compound, space group, system, functional, remark, result
Al2PAs, P-4m2, "neutral P vacancy defect, 32-atom simulation cell", DFT (LDA), "doubtful: the moment doesn't fit the electron count, so bands are partly filled on this k-mesh", total magnetic moment per cell 0.628 μB; largest local spin magnetic moment μ_spin 0.023 μB
SrCa2As2, P-3m1, "Bi substituting for Ca, 1 in 12", r2SCAN+D3(BJ)-ATM, "doubtful: the moment doesn't fit the electron count, so bands are partly filled on this k-mesh", total magnetic moment per cell 0.778 μB; largest local spin magnetic moment μ_spin 0.146 μB
Tl2SeBr6, I4/m, "neutral antisite Se on the Br sublattice (site 1 of 2), 36-atom simulation cell", WC, -, total magnetic moment per cell 1 μB; largest local spin magnetic moment μ_spin 0.601 μB
pyrochlore In2Ge2O7, -, "Cu dopant on a Ge site, 1 out of 8", DFT-PBEsol, -, total magnetic moment per cell 1 μB; largest local spin magnetic moment μ_spin 0.402 μB
cesium tin antimonide (Cs2SnSb2), C2/c, "Si dopant on a Sb site, 1 out of 12", DFT (r2SCAN), -, total magnetic moment per cell 1 μB; largest local spin magnetic moment μ_spin 0.365 μB
Lu2Si2O7, C2/m, "Cr substituting for Si, 1 in 6", DFT-PBEsol, -, total magnetic moment per cell 2 μB
perovskite YTiO3, Pnma, "Mo substituting for Ti, 1 in 8", DFT (r2SCAN), -, total magnetic moment per cell 10 μB
CdGa2SiO6, P-3m1, "neutral Cd vacancy defect, 40-atom simulation cell", DFT-PBEsol, -, total magnetic moment per cell 2 μB; largest local spin magnetic moment μ_spin 0.238 μB
TiGe3O8, Pmmm, "Sb substituting for Ti, 1 in 4", DFT (r2SCAN), -, total magnetic moment per cell 1 μB; largest local spin magnetic moment μ_spin 0.357 μB
HfSn3S6Se2, C2/m, "P dopant on a S site (next to 3 Sn), 1 out of 12", DFT (r2SCAN), -, total magnetic moment per cell 1 μB; largest local spin magnetic moment μ_spin 0.433 μB
tetragonal scheelite BiVO4, -, "Cd dopant on a vanadium site, 1 out of 4", DFT (r2SCAN), -, total magnetic moment per cell 1 μB; largest local spin magnetic moment μ_spin 0.236 μB
SrCa2TeO6, R-3, "F dopant on an O site, 1 out of 18", DFT-PBEsol, -, total magnetic moment per cell 1 μB; largest local spin magnetic moment μ_spin 0.145 μB
wurtzite-stannite Cu2CdSiS4, -, "Fe dopant on a Si site, 1 out of 4", DFT-PBEsol, -, total magnetic moment per cell 4 μB; largest local spin magnetic moment μ_spin 3.009 μB
AsOF, P21, "neutral H at an interstitial site, 36-atom simulation cell", DFT (LDA), -, total magnetic moment per cell 1 μB; largest local spin magnetic moment μ_spin 0.149 μB
molybdenum vanadium rhenium telluride (Mo2VReTe8), Imm2, "neutral native Mo interstitial, 24-atom simulation cell", r2SCAN+rVV10, "doubtful: the moment doesn't fit the electron count, so bands are partly filled on this k-mesh", total magnetic moment per cell 1.001 μB; largest local spin magnetic moment μ_spin 1.484 μB
K2NiPbN6O12, Fm-3, "neutral K vacancy defect, 44-atom simulation cell", vdW-DF-cx, -, total magnetic moment per cell 3 μB; largest local spin magnetic moment μ_spin 1.029 μB
Li2InAlSe4, I-42m, "neutral Li vacancy, 40-atom cell", DFT-PBEsol, -, total magnetic moment per cell 1 μB; largest local spin magnetic moment μ_spin 0.111 μB
Cu2In2SiS6, Cc, "neutral Cu vacancy defect (site 2 of 2), 44-atom simulation cell", r2SCAN+rVV10, -, total magnetic moment per cell 0.999 μB; largest local spin magnetic moment μ_spin 0.191 μB
palladium iron chloride (PdFeCl4), I-4, "Cr dopant on a Fe site, 1 out of 4", PBEsol+SOC, "doubtful: the moment doesn't fit the electron count, so bands are partly filled on this k-mesh", total magnetic moment per cell 14.46 μB; largest local spin magnetic moment μ_spin 3.487 μB; maximum on-site orbital magnetic moment (absolute value) 0.092 μB
rubidium lithium gallium fluoride (Rb2LiGaF6), R-3m, "Cd dopant on a Ga site (site 2 of 2), 1 out of 4", vdW-DF-C09, -, total magnetic moment per cell 1 μB; largest local spin magnetic moment μ_spin 0.174 μB
cristobalite-type GeO2, P41212, "P dopant on an O site, 1 out of 16", vdW-DF-cx, -, total magnetic moment per cell 1 μB; largest local spin magnetic moment μ_spin 0.774 μB
RbFeGaF6, P312, "neutral O interstitial, 27-atom cell", BLYP, -, total magnetic moment per cell 14 μB; largest local spin magnetic moment μ_spin 3.969 μB
Mg2OS, Pmmn, "neutral native Mg interstitial, 32-atom simulation cell", AM05, "doubtful: the moment doesn't fit the electron count, so bands are partly filled on this k-mesh", total magnetic moment per cell 0.740 μB; largest local spin magnetic moment μ_spin 0.081 μB
H2MnAsO5, C2/c, "neutral Mn vacancy, 36-atom cell", DFT (r2SCAN), not the ground state, total magnetic moment per cell 9 μB; largest local spin magnetic moment μ_spin 2.845 μB
Ag3Cu3P2S8, P1, "Co dopant on a Cu site (site 2 of 3), 1 out of 6", DFT-PBEsol, -, total magnetic moment per cell 2 μB; largest local spin magnetic moment μ_spin 1.553 μB
CoPd9Cu2 intermetallic, P4/mmm, "neutral H at an interstitial site, 48-atom simulation cell", r2SCAN+rVV10, not the ground state; doubtful, total magnetic moment per cell 15.33 μB
B20 CoSi, -, "Be dopant on a Si site, 25% Be-doped", SOGGA, "doubtful: the moment doesn't fit the electron count, so bands are partly filled on this k-mesh", total magnetic moment per cell 1.756 μB; largest local spin magnetic moment μ_spin 0.476 μB
SrHI, -, "Se dopant on an I site in a sheet, 1 out of 8", DFT (LDA), -, total magnetic moment per cell 1 μB; largest local spin magnetic moment μ_spin 0.642 μB
kesterite Cu2ZnSnS4, -, "Ni dopant on a Sn site, 1 out of 5", r2SCAN+rVV10, -, total magnetic moment per cell 2 μB; largest local spin magnetic moment μ_spin 1.283 μB
Cd3SeTe2, P63mc, "Sb dopant on a Te site (site 2 of 2), 1 out of 12", DFT (r2SCAN), "doubtful: the moment doesn't fit the electron count, so bands are partly filled on this k-mesh", total magnetic moment per cell 0.539 μB; largest local spin magnetic moment μ_spin 0.137 μB
calcium molybdenum nitride (Ca2MoN3), P-1, "C dopant on a N site (site 2 of 3), 1 out of 18", DFT-PBEsol, -, total magnetic moment per cell 1 μB; largest local spin magnetic moment μ_spin 0.148 μB
cubic Laves phase TiCo2, -, "Fe dopant on a Co site, 1 out of 16", DFT (r2SCAN), doubtful, total magnetic moment per cell 15.08 μB